DFT results

When AlAu6Ta (P4/mmm, No. 123) is calculated with r2SCAN, the computed band-gap energy is 0.00 eV.

When B2CaCo2O (I4/mmm, No. 139) is calculated with WC, the density of electronic states g(E) within roughly 0.4 eV on either side of the Fermi level is 0.238 states/eV per atom.

When AsCsNa2 (R-3m, No. 166) is calculated with PBEsol (remark: doubtful: the gap is so narrow that the bands may be crossed or inverted), the computed direct band gap is 0.109 eV.

When Cu3Li (R-3m, No. 166) is calculated with PET-OMat-S (machine-learned potential), the Γ-point frequency of the computational cell's topmost phonon branch is 416.1 cm⁻¹.